Simulation summary

Ca2Mg3Al (R-3m) by AM05 -> density of states within about 0.2 eV of the Fermi level 0.631 states/eV per atom
RuAl₃ (P-3m1) by SG4 -> volume 15.0 Å³ per atom
CsMg2Cd2P3 (R-3m) by LDA -> volume 24.0 Å³ per atom
PbMg2ZnSe4 (Pm) by B1WC -> theoretical band gap 1.66 eV
B₃N₂P (I-4m2), +4.5% uniaxial deformation along [100], cell otherwise fixed by PBEsol (remark: without LO-TO splitting) -> top optical phonon 995 cm⁻¹
YSc2InN4 (P4/mmm) by r2SCAN -> energy of formation -1.52 eV per atom
Li₂TiF₆ (Fm-3m) by PET-MAD-S 1.6 (machine-learned potential) -> energy of formation -3.23 eV per atom
Ti₆Sc₂O (P-3m1) by HSE06 -> theoretical band gap 0.00 eV
Hf2Te2Se5S3 (P1) by r²SCAN+D3(BJ) -> energy of formation -0.83 eV per atom
ZrGe₂ (Fddd), cell parameters taken from TaGe₂ by r2SCAN (remark: without LO-TO splitting) -> top optical phonon 326 cm⁻¹
RaCd₂Sb₂ (P-3m1) by AM05+SOC -> density of states within about 0.2 eV of the Fermi level 0.043 states/eV per atom
ordered RhCd₀.₅Hg₁.₅ (Cmmm), +1.5% axial strain in the [010] direction by HSE06 -> density of states within about 0.2 eV of the Fermi level 0.261 states/eV per atom, energy relative to the unstrained cell 1.193 meV/atom, uniaxial stress, positive in tension 1.390 GPa